{"compound": "LaIrZnSn2(001) surface", "space_group": "#129", "method": "RPBE", "energy of carbon adsorption with the revised Perdew–Burke–Ernzerhof (RPBE) functional [eV]": 3.41, "CH3 adsorption energy (RPBE) [eV]": 0.76, "C adsorption energy minus CH3 adsorption energy (RPBE) [eV]": 2.66}
{"compound": "LaIrP(101) surface", "space_group": "#109", "method": "RPBE", "energy of carbon adsorption with the revised Perdew–Burke–Ernzerhof (RPBE) functional [eV]": 2.22}
{"compound": "Mg3IrPd2(010) surface", "space_group": "#65", "method": "RPBE", "energy of carbon adsorption with the revised Perdew–Burke–Ernzerhof (RPBE) functional [eV]": 3.50, "CH3 adsorption energy (RPBE) [eV]": 0.98, "C adsorption energy minus CH3 adsorption energy (RPBE) [eV]": 2.53}
{"compound": "GdNiGe(011) surface", "space_group": "#62", "method": "RPBE", "energy of carbon adsorption with the revised Perdew–Burke–Ernzerhof (RPBE) functional [eV]": 2.91}
{"compound": "YIrGa", "space_group": "Pnma", "system": "(210) surface", "method": "RPBE", "energy of carbon adsorption with the revised Perdew–Burke–Ernzerhof (RPBE) functional [eV]": 2.78, "energy of oxygen adsorption with the revised Perdew–Burke–Ernzerhof (RPBE) functional [eV]": -0.90, "DFT-RPBE ΔΔE_ads(C − O) [eV]": 3.68}
{"compound": "NiCuZn(001) surface", "space_group": "#99", "method": "RPBE", "energy of carbon adsorption with the revised Perdew–Burke–Ernzerhof (RPBE) functional [eV]": 2.55, "energy of oxygen adsorption with the revised Perdew–Burke–Ernzerhof (RPBE) functional [eV]": 0.53, "DFT-RPBE ΔΔE_ads(C − O) [eV]": 2.01}
{"compound": "ScHfNi2Pb2(001) surface", "space_group": "#115", "method": "RPBE", "energy of carbon adsorption with the revised Perdew–Burke–Ernzerhof (RPBE) functional [eV]": 2.54}
{"compound": "Pt4BiP6(001) surface", "space_group": "#15", "method": "RPBE", "energy of carbon adsorption with the revised Perdew–Burke–Ernzerhof (RPBE) functional [eV]": 3.19, "CH3 adsorption energy (RPBE) [eV]": -0.21, "C adsorption energy minus CH3 adsorption energy (RPBE) [eV]": 3.40}